Calculated properties

fluorinated bixbyite In$_{2}$O$_{3}$(111) slab with 3.4 bridge-site F atoms per nm² of surface, surface In atom (bonded to 4 O and F, and to Cl of the adsorbate; 1.2 Å below the adsorbate-free surface's top heavy atom) beside reacted SiMe3Cl (split into C3H9FSi (with F from the slab, with no bond to the surface) and Cl (on In)), coverage 0.56 per nm²
functional: HSE06 ΔSCF on r2SCAN+rVV10 geometries
remark: its lab check passed, but had no case like this; other products may be lower
ΔE$_{B}$(In 3d5/2) relative to the substrate line: 0.57 eV